Calculated properties

Compound, Symmetry, System, Theory, ΔE_sub [eV]
In5GaP5As, P3m1, "Sb at the P position (Sb_P) (site 4 of 5), 1 in 20", r2SCAN+rVV10, 0.8
HfPt2S3Se3, P3m1, "P at the S position (P_S) (site 1 of 3), 1 in 12", rVV10, 0.6
Rb2MgCdF6, Fm-3m, "Hg at the Cd position (Hg_Cd), 1 in 4", MACE-MPA-0 (machine-learned potential), 2.4
Cu2InGaS4, I-42m, "Ag at the Cu position (Ag_Cu), 1 in 8", PET-MAD-S 1.6 (machine-learned potential), 0.5